With transition-state theory on rev-vdW-DF2//r2SCAN+rVV10, we obtain for the reaction Hf(NMe2)4 → Hf(NMe2)3* + NMe2* (Hf(NMe2)4 = tetrakis(dimethylamido)hafnium) at a full inhibitor layer of methanethiol (bound by MeSH → CH3S* + ½ H2; 6.1 per nm²) on clean (111) surface of copper (supercell area 1.48 nm², p_gas = 10 Pa) (remark: not checked against measurements; a surface atom is drawn up, over an unknown barrier; an unconfirmed saddle; with estimated vibrations) a log10(k/s⁻¹) from the adsorbed state at 250 °C of -10.6. Calculations on the HfCl4/monoclinic WO3(001) adsorption system, bare surface (0.92 intact molecules per nm²) with r2SCAN+rVV10 yield a Bader net charge on the adsorbed molecule or its fragments of 0.12 e and a change in vacuum level on adsorption of 0.68 eV. Calculations on acid hydrolysis of the Ga–N bond in the GaN cluster model Ga(OH)2(H2O)-NHGa(OH)2(H2O) by aqueous H3O⁺ (explicit solvation by 3 extra waters, 1 molar etchant, hydrolytic mechanism) with B3LYP-D4/C-PCM (remark: this method missed its lab check; the metal has fewer neighbors than in many solids, so may react far more easily than its film; the metal may hold too few waters; ωB97M-V's barriers on metals are below measured ones; forms with a further bridge, which can be much lower, were left out) yield a Gibbs free energy increase at 25 °C between the two points that define the ωB97M-V barrier of 64.6 kJ mol⁻¹. With ωB97M-V//ωB97X-D3(BJ), we obtain for Cl⁺ loss from the rearranged gas-phase HfH3Cl⁺ ion to give HfH3 (remark: not checked against measurements) a 0 K dissociation energy of 9.54 eV. Calculations on Se-site Si (Si_{Se}) in zinc-blende ZnSe (space group F-43m) with r2SCAN (remark: this charge state isn't settled) yield a Bader charge on Si for defect charge state q = +1 of -0.03 e and a Bader charge on Si for defect charge state q = 0 of -0.21 e. Calculations on the reaction C4H12NOSi* + H2 → C4H13NOSi + H* at a full inhibitor layer of bis(dimethylamino)dimethylsilane (bound by SiMe2(NMe2)2 + H* → SiC4H12N* + C2H7N; 2.3 per nm²) on hydroxylated monoclinic ZrO2(-111), with 4.5 bridging OH per nm² (1.33 nm² cell) with r2SCAN+rVV10 (remark: this method missed its lab check on layers' densities and losses; a higher saddle may lie on the way) yield a surface reaction barrier starting from the adsorbed state of 1.76 eV and a ΔE‡ relative to the separated reactants of 1.63 eV. With HSE06 on r2SCAN+rVV10 geometries, we obtain for an antiparallel bilayer of SnS2 on HfS2 in AbC AcB stacking (sites lettered from the bottom, anions in capitals, strained to a common lattice) (remark: not checked against measurements) an Ev(Γ) vs. top-surface vacuum level of -7.059 eV, a fraction of the VBM state localized on layer 1 from the bottom of 99 %, a fraction of the VBM state localized on layer 2 from the bottom of 1 %, a M-valley conduction band edge Ec relative to the vacuum level on the upper side of -4.936 eV, a layer-resolved CBM weight (layer 1, numbered bottom to top) of 12 % and a layer-resolved CBM weight (layer 2, numbered bottom to top) of 88 %. Calculations on an In atom (bonded to 5 O; 3.97 Å from the defect) at an O vacancy holding two H (charge 0; as two H on metals; the missing O was bonded to 2 In and 2 Zn; nearest metals Zn at 1.8 Å, Zn at 2.0 Å, In at 2.2 Å, Ga at 3.4 Å and Ga at 3.5 Å) in a-InGaZnO4 cooled at a rate of 270 × 10¹² K/s with r2SCAN (remark: such values missed their lab check, which had only other elements; a learned potential made the glass; includes a lasting rearrangement of the glass) yield a nuclear quadrupole interaction constant C_Q(¹¹⁵In) of 278 MHz and an EFG asymmetry parameter η of 0.69. Calculations on the aqueous half-reaction [RuO2F(OH)(H2O)] + H2O + 2 e⁻ ⇌ [RuF(OH)5]²⁻ with PBE0-D3(BJ)/SMD//B3LYP-D4 with no outer waters and a literature proton hydration energy (remark: the same calculation in ωB97M-V/SMD missed its lab check; the method's mean absolute error on like measurements is 0.38 V; a species may have a lower form) yield an E°_red (vs. SHE) of 0.55 V. With B2GP-PLYP-D3(BJ)//ωB97X-D3(BJ), we obtain for the gas-phase dissociative ionization e⁻ + TaMe4 → TaMe3 + CH3⁺ + 2 e⁻ (remark: not checked against measurements; a structure keeps a stray imaginary mode; a ground state's spin is unsure) a thermochemical onset at 0 K of 12.82 eV. With dielectric-dependent r2SCAN hybrid on r2SCAN geometries, we obtain for the a-type threading dislocation in hexagonal O1 Zn1 (space group P6_3mc) (Burgers vector 1/3⟨11-20⟩, line along [0001], glide plane (1-100), core structure: 8 ring, dipole array with cores 18 Å apart) (remark: not checked against measurements) a dislocation energy per unit length, including core and elastic contributions of 1.229 eV/Å. Calculations on Pca2₁ HfO2 with 6.25% Ti on the cation sites (0% biaxially strained (111) film, disorder represented by a single Hf30Ti2O64 SQS, concerted polarization flip via Pbcm as the oxygens pass between cations from one side of their plane to the other) with r2SCAN+rVV10 (remark: this method missed its lab check; real films switch at far lower fields) yield an intrinsic coercive field from max. dE/dP along the path, forward switching of 16.6 MV/cm and an intrinsic coercive field from max. dE/dP along the path, backward switching of 17.1 MV/cm.